Calculated properties

1. bare Cu(111) surface, surface Cu atom (bonded to 9 Cu, and to 3 O and Ru of the adsorbate; 0.2 Å below the adsorbate-free surface's top heavy atom) beside intact adsorbed RuO4, surface concentration Γ = 1.14 nm⁻²: r2SCAN on r2SCAN+rVV10 geometries ground-state q$_{Bader}$(Cu) 0.31 e, Bader charge on core-ionised Cu, counting the hole's positive charge 0.81 e